{"compound": "clean TiN(100) surface", "system": "reaction Ru(tmm)(CO)3 → Ru(tmm)(CO)2* + CO* (Ru(tmm)(CO)3 = tricarbonyl(trimethylenemethane)ruthenium) at a full inhibitor layer of diethyl sulfide (bound by Et2S → C2H5S* + C2H5*; 2.2 per nm²), less one molecule per cell,, 1.78 nm² supercell", "method": "optB88-vdW//r2SCAN+rVV10", "remark": "not checked against measurements", "reaction energy (from the separated reactants to the adsorbed products) [eV]": -0.92}
{"compound": "clean ruthenium (0001) surface", "system": "reaction HfCl4 → HfCl3* + Cl* at a full inhibitor layer of butyltrihydroxysilane (bound by Si(nBu)(OH)3 → SiC4H11O3* + ½ H2; 5.1 per nm²), 1.57 nm² supercell", "method": "optB88-vdW//r2SCAN+rVV10", "remark": "not checked against measurements; the inhibitors move aside, over an unknown barrier", "reaction energy (from the separated reactants to the adsorbed products) [eV]": -0.30}
{"compound": "amorphous HfO2 with 6.7×10¹⁴ OH/cm²", "system": "reaction O-H* + Si2H6 → O-SiH3* + SiH4, 1.19 nm² supercell", "method": "optB88-vdW//r2SCAN+rVV10", "remark": "not checked against measurements; one patch of a glass that a learned potential made", "reaction energy (from the separated reactants to the adsorbed products) [eV]": -1.56, "reaction energy (from the separated reactants to the separated products) [eV]": -1.08, "desorption energy of the gaseous product [eV]": 0.48}
{"compound": "OH-terminated α-cristobalite SiO2(101) (single silanols, 4.9 OH/nm²)", "system": "reaction Ru(PhEt)(Et-chd) → Ru(PhEt)* + Et-chd (with further changes of bonds; Ru(PhEt)(Et-chd) = (1-ethyl-1,4-cyclohexadiene)(ethylbenzene)ruthenium), 1.63 nm² supercell", "method": "optB88-vdW//r2SCAN+rVV10", "remark": "not checked against measurements", "reaction energy (from the separated reactants to the separated products, with the surface annealed) [eV]": 0.32}
{"compound": "clean copper (111) surface", "system": "reaction Al(iBu)3 → AlC8H18* + C4H8* + H* (in which further bonds part too; Al(iBu)3 = triisobutylaluminium), 1.48 nm² supercell", "method": "RPBE//r2SCAN+rVV10", "remark": "not checked against measurements; other bonds change too", "reaction energy (from the separated reactants to the adsorbed products, with the surface annealed) [eV]": 0.82}
{"compound": "clean tungsten (110) surface", "system": "reaction [C7H5O2]* + HfCl4 → Cl* + [C7H5O2]HfCl3* at a full inhibitor layer of benzoic acid (bound by PhCOOH → C7H5O2* + ½ H2; 2.0 per nm²), 1.48 nm² supercell", "method": "r2SCAN+rVV10", "remark": "not checked against measurements", "reaction energy (from the separated reactants to the adsorbed products) [eV]": -0.69}
{"compound": "native oxide of molybdenum, modeled as amorphous MoO3 with 4.1 OH per nm²", "system": "reaction O-[C4H12NSi]* + HfCl4 → O-HfCl3* + [C4H12NSi]Cl at a full inhibitor layer of bis(dimethylamino)dimethylsilane (bound by SiMe2(NMe2)2 + H* → SiC4H12N* + C2H7N; 2.0 per nm²), 1.46 nm² supercell", "method": "optB88-vdW//r2SCAN+rVV10", "remark": "not checked against measurements; one patch of a glass that a learned potential made", "reaction energy (from the separated reactants to the adsorbed products) [eV]": -0.69, "reaction energy (from the separated reactants to the separated products) [eV]": 0.52}